Simulation summary

1. adsorbate-free Mo(110), reaction MoCl4* → MoCl3* + Cl* (further dissociation; following MoCl5 → MoCl4* + Cl*; the grafted Mo is bonded to four Mo of the surface), 1.12 nm² simulation cell: rev-vdW-DF2//r2SCAN+rVV10 (remark: not checked against measurements) activation energy 0.18 eV
2. organosilicate glass (SiCOH) with one methyl group to three Si (modelled as Si30C10O55H30), reaction Si-CH3 + HF → Si-F + CH4 of one molecule with one Si-CH3 bond, at the bond with the lowest transition state found: PBE0-D3(BJ) on r2SCAN+rVV10 geometries (remark: barely checked against measurements; the glass is a bond-switching model; probably about 0.2 eV too low, to judge by coupled cluster on molecules) activation energy E_a from the lowest-energy pre-reaction state at the bond 1.73 eV
3. clean (10-10)-oriented GaN surface, reaction AlCl3(g) → AlCl2* + Cl* (dissociative adsorption; AlCl2 goes to the Ga atom and Cl to the N atom) at two bonded surface atoms (bare Ga and bare N), 1.32 nm² simulation cell: RPBE//r2SCAN+rVV10 (remark: r2SCAN+rVV10 missed its lab check on barriers) energy barrier measured from the adsorbed state 3.68 eV, ΔE‡ measured from the infinitely separated reactants 1.68 eV, reverse barrier 0.00 eV
4. otherwise H-covered Si(110), reaction Ge2H6(g) → Ge2H5* + H* (dissociative adsorption) at two bonded surface atoms (bare Si and bare Si), 1.25 nm² cell: HSE06-D3(BJ)//r2SCAN+rVV10 with a CCSD(T) cluster correction (remark: r2SCAN+rVV10 missed its lab check on barriers) energy barrier measured from the adsorbed state 0.58 eV, ΔE‡ measured from the infinitely separated reactants 0.05 eV, max(E_j − E_i) over all states i and later states j of the reaction path 0.58 eV